Simulation summary

monoclinic hafnium oxide (P2₁/c), H-H pair (Hᵢ–Hᵢ), net spin 1 μB at charge +1 and 0 μB at charge 0, in a metastable form at charge +1
functional: HISS
remark: one charge is never the lowest (negative U); one vibration describes it poorly; such values missed their lab check
Huang Rhys factor (charge +1, from the geometry of charge 0): 24
effective phonon energy (charge +1, along the +1/0 configuration coordinate): 98 meV
Huang Rhys factor (charge 0, from the geometry of charge +1): 50
effective phonon energy (charge 0, along the +1/0 configuration coordinate): 97 meV

β-silicon nitride (P6₃/m), native N interstitial, net spin 1 μB at charge -2 and 0 μB at charge -3, in a metastable form at charge -3
functional: DFT-r2SCAN
remark: one charge is never the lowest (negative U); one vibration describes it poorly; such values missed their lab check
Huang Rhys factor (charge -2, from the geometry of charge -3): 33
effective phonon energy (charge -2, along the -2/-3 configuration coordinate): 39 meV
Huang Rhys factor (charge -3, from the geometry of charge -2): 32
effective phonon energy (charge -3, along the -2/-3 configuration coordinate): 62 meV